[r2SCAN+rVV10] ZrCoNi2P [Pmmn]: D_calc = 7.65 g/cm³, energy above the lowest-energy combination of other phases = 44 meV/atom, E_coh per atom = 5.60 eV/atom, electronic DOS g(E_F) = 0.62 per eV per atom
[r²SCAN] Nb2Mn4Ga3C3 [C2/m]: D_calc = 7.46 g/cm³, E_coh per atom = 5.04 eV/atom, electronic DOS g(E_F) = 0.345 per eV per atom
[r²SCAN] AlB [P-6m2]: D_calc = 2.98 g/cm³, energy above the lowest-energy combination of other phases = 27 meV/atom, E_coh per atom = 4.91 eV/atom, electronic DOS g(E_F) = 0.19 per eV per atom
[r²SCAN] Hf3O4H4 [I4/mmm]: D_calc = 10.58 g/cm³, energy above the lowest-energy combination of other phases = 171 meV/atom, E_coh per atom = 5.67 eV/atom
[r²SCAN] BaSrIn2Se5 [Pna21]: D_calc = 4.83 g/cm³, energy above the lowest-energy combination of other phases = 75 meV/atom, E_coh per atom = 3.80 eV/atom
[r2SCAN+rVV10] LaRuF7 [P21/c]: D_calc = 4.92 g/cm³, energy above the lowest-energy combination of other phases = 10 meV/atom, E_coh per atom = 5.00 eV/atom
[r²SCAN] Mg3CoU2Ru3SbO20 [Cmm2]: D_calc = 6.69 g/cm³, E_coh per atom = 5.44 eV/atom
[r2SCAN+rVV10] V3Sb2 [P21/m]: D_calc = 7.28 g/cm³, E_coh per atom = 4.32 eV/atom, electronic DOS g(E_F) = 0.248 per eV per atom; vs measured: V3Sb2 (Fe3Sn2 type, R-3m): density = 7.27 g/cm³ (X-ray density, X-ray diffraction)
[r2SCAN+rVV10] SnMo2O7 [P21/c]: D_calc = 6.03 g/cm³, energy above the lowest-energy combination of other phases = 26 meV/atom, E_coh per atom = 5.59 eV/atom, electronic DOS g(E_F) = 0.29 per eV per atom
[r²SCAN] RuSiO3 [C2/c], no spin: D_calc = 5.60 g/cm³, E_coh per atom = 5.66 eV/atom
[r²SCAN] VGe2 [P6222]: D_calc = 7.52 g/cm³, energy above the lowest-energy combination of other phases = 95 meV/atom, E_coh per atom = 4.27 eV/atom, electronic DOS g(E_F) = 0.38 per eV per atom
[r2SCAN+rVV10] NbNi3P3 [Pmmn]: D_calc = 6.45 g/cm³, energy above the lowest-energy combination of other phases = 125 meV/atom, E_coh per atom = 5.17 eV/atom, electronic DOS g(E_F) = 0.39 per eV per atom